Computed values

Q: What does rev-vdW-DF2 give for the reaction HI* → H* + I* on Si-terminated CoSi2(111) precovered with 7.2 I per nm² (1.12 nm² cell)?
A: The TS I···H distance (bond cleavage) is 1.93 Å, the TS imaginary mode frequency with a frozen slab (absolute value) is 576 cm^-1, the total net Bader charge of the adsorbed species in the TS geometry is -0.32 e and the change in forward activation energy on including zero-point energy is -0.09 eV.